Computed values

Calculations on ZrO<sub>2</sub> (Pca2₁) doped with Ti at 6.25% of the cation sublattice (-3% biaxial strain relative to the polar phase's (001) plane, lowest-energy orientation for this phase, one Zr<sub>30</sub>Ti<sub>2</sub>O<sub>64</sub> SQS cell) with r2SCAN+rVV10 yield an effective coordination number of Ti of 5.9, an average bond length l<sub>av</sub> of Ti of 2.009 Å, an effective coordination number of Zr of 6.7, an average bond length l<sub>av</sub> of Zr of 2.136 Å, an effective coordination number of O of 3.3 and an average bond length l<sub>av</sub> of O of 2.124 Å. Calculations on Hf<sub>0.5</sub>Zr<sub>0.5</sub>O<sub>2</sub> (Pca2₁) doped with Ti at 6.25% of the cation sublattice ((111) growth plane, -2% biaxial strain, disorder represented by a single quasi-random Hf<sub>15</sub>Zr<sub>15</sub>Ti<sub>2</sub>O<sub>64</sub> supercell) with r2SCAN+rVV10 yield an effective coordination number of Ti of 6.2, an average bond length l<sub>av</sub> of Ti of 2.018 Å, an effective coordination number of Hf of 6.8, an average bond length l<sub>av</sub> of Hf of 2.117 Å, an effective coordination number of Zr of 6.8 and an average bond length l<sub>av</sub> of Zr of 2.128 Å.